Calculated properties

formula, symmetry, case, method, result
triclinic Ge4RuP4, No. 1, -1.5% uniaxial strain along [100], r²SCAN, volume 18.0 Å³ per atom
tetragonal ScMnNS, No. 123, -, r²SCAN, magnetic moment 1.13 μB per atom
orthorhombic CI3F, No. 62, at 6 GPa, r2SCAN+D3(BJ), lattice constant a 7.804 Å; lattice constant b 9.863 Å; lattice constant c 6.402 Å; density 5.550 g/cm³; mean distance to the nearest neighbour 1.826 Å; shortest distance from C to its first shell of neighbours 1.359 Å
tetragonal AgCuBi, No. 139, -1.2% uniaxial strain along [100], LDA, volume 19.1 Å³ per atom